Crystal, Symmetry, Case, Theory, Remark, Result
amorphous SiO2 surface with an OH density of 4.1 nm⁻², -, "reaction Ru(chd)(CO)3 → Ru(chd)(CO)2* + CO (Ru(chd)(CO)3 = tricarbonyl(1,3-cyclohexadiene)ruthenium), surface cell area 1.45 nm², p = 10 Pa", transition-state theory on rev-vdW-DF2//r2SCAN+rVV10, this method missed its lab check on sticking probabilities; a lower path may exist; one patch of a glass that a learned potential made; the slab has a lower form; with estimated vibrations, "Arrhenius activation energy for reaction from the adsorbed state (250 °C) 1.78 eV; log k (base 10, k in s⁻¹) for the surface reaction from the adsorbed state at 250 °C -2.3; base-10 logarithm of the reverse rate coefficient in s⁻¹ at 250 °C 11.2; log10 of the reactive sticking probability at 250 °C -14.6"
Ru, P63/mmc, "atomic C_ads on the (0001) face, unreconstructed vicinal (01-19) surface with alternating A and B steps, mean terrace width 10.5 Å, C in an hcp site at the close-packed B step (triangular microfacet), bound to 2 terrace and 1 step-foot Ru atoms, one C per 8.1 Å of step length", r2SCAN+rVV10 on rescaled PBEsol geometries, not checked against measurements, relative energy ΔE with respect to the most favorable terrace site 0.33 eV
CH3CH(CH)NCHCH on the Ni/Si-terminated NiSi(010) surface (b < a < c setting), -, -, rev-vdW-DF2, this method missed its lab check, formation energy w.r.t. CH4(g) + NH3(g) + H2(g) 4.08 eV
isolated neutral Y–Pt atom pair, -, lowest-energy electronic state found, scalar-relativistic r2SCAN, -, highest occupied one-electron energy level at an internuclear separation of 0.8 Å -3.04 eV; highest occupied one-electron energy level at an internuclear separation of 0.9 Å -2.96 eV; highest occupied one-electron energy level at an internuclear separation of 1 Å -2.89 eV; highest occupied one-electron energy level at an internuclear separation of 1.1 Å -2.87 eV; highest occupied one-electron energy level at an internuclear separation of 1.2 Å -2.83 eV; highest occupied one-electron energy level at an internuclear separation of 1.3 Å -2.76 eV
tetragonal (P42/nmc) ZrO2 with Cd on 6.25% of the cation sites and compensating vacancies on 3.12% of the O sites, -, "stress-free, one quasi-random Zr30Cd2O62 cell", r2SCAN+rVV10, this method missed its lab check, "mean static relative permittivity at constant strain 45.3; lowest principal low-frequency permittivity at constant strain, electronic plus ionic 22.1; intermediate principal value of the clamped static dielectric tensor 49.7; maximum principal value of the clamped static dielectric tensor (constant strain) 64.0"
"SiH(NMe2)3 adsorbed on Si(100)-(2×1), with one NH2 and one H on each dimer, and every NH2 on the same side of the row", -, "coverage 0.85 per nm², intact", RPBE-D3//r2SCAN+rVV10, not checked against measurements, E_ads (negative for stable adsorption) -0.61 eV
polar o-phase (Pca21) HfO2 (101) film with 8 layers of metal ions and vacuum on both sides, -, "polar c axis, F⁻ adsorption on the positive face and F-for-O substitution on the negative face, 2 of each per 36 Å² surface cell", r2SCAN+rVV10, not checked against measurements; it may have no barrier to the lower form; only metastable, average nearest-neighbour bond length in cation plane 1 starting from the polarisation's positive face 2.068 angstrom; average nearest-neighbour bond length in cation plane 2 starting from the polarisation's positive face 2.139 angstrom; average nearest-neighbour bond length in cation plane 3 starting from the polarisation's positive face 2.136 angstrom; average nearest-neighbour bond length in cation plane 4 starting from the polarisation's positive face 2.156 angstrom; average nearest-neighbour bond length in cation plane 5 starting from the polarisation's positive face 2.126 angstrom; average nearest-neighbour bond length in cation plane 6 starting from the polarisation's positive face 2.126 angstrom
NH2NH(a) → NH2N(a) + H(a) on the Rh(111) facet, -, -, harmonic transition-state theory on r2SCAN+rVV10//rev-vdW-DF2, the same calculation in rev-vdW-DF2 missed its lab check on barriers; the slab's lower magnetic state isn't used, log10 k_fwd (s⁻¹) at 200 °C 1.3; log10 k_fwd (s⁻¹) at 300 °C 3.5; log10 k_fwd (s⁻¹) at 400 °C 5.0; log10 of the backward rate constant in site⁻¹ s⁻¹ at 300 °C and unit coverages 0.8